Simulation summary

At the DFT-r2SCAN level, Pr3TaO7 in Cmcm (remark: 4f levels left out) shows an energy above the hull (EAH) of 6 meV atom⁻¹, a crystallographic density D_x of 7.36 g cm⁻³ and a heat of formation with spin-orbit effects included of -3.528 eV/atom.
At the DFT-r2SCAN level, Sr2NiZn6 in P-3m1 shows a d_NN(Ni–Zn) of 2.52 angstrom and a d_NN(Sr–Zn) of 3.12 angstrom.